DFT results

[r2SCAN + SOC] SmCdGa (P-62m) (remark: The undoped crystal's own electrons and holes change the coefficient by 10 μV/K or more up to 10²⁰ per cm³ at 300 K, up to 10²¹ at 600 K and up to 10²¹ at 900 K, and the second set's often at heavier doping and lower temperature too. Those values, of which some even have their sign reversed, hang on the overlap, and on giving electrons and holes the same relaxation time. r2SCAN can close a real gap. In the DFT code and without spin-orbit coupling, HSE06 gives these bands no gap): intrinsic electrical conductivity divided by the relaxation time at 300 K = 46 ×10¹⁸ per Ω m s, intrinsic electrical conductivity divided by the relaxation time at 600 K = 46 ×10¹⁸ per Ω m s, intrinsic electrical conductivity divided by the relaxation time at 900 K = 49 ×10¹⁸ per Ω m s